First-principles data

The (12-32) surface of rhombohedral CuLaO3 (R-3c, No. 167) was studied in r2SCAN meta-GGA, where its surface energy per unit area equals 1.39 J m⁻².
The (310) surface of Na12MgZn12In4Ge16 (I-43m) was studied in r2SCAN meta-GGA (remark: perhaps lowered by a distortion), where its surface energy per unit area equals 0.34 J m⁻².
Within r2SCAN meta-GGA, the (10-1) surface of monoclinic AuZn3AgO5 (Cm, No. 8) (remark: may be polar) is found to have a surface energy per unit area of 0.99 J m⁻².
The (001) surface of monoclinic C12H10 (P2_1/c, No. 14) was studied in r2SCAN+rVV10, where its surface energy per unit area equals 0.10 J m⁻².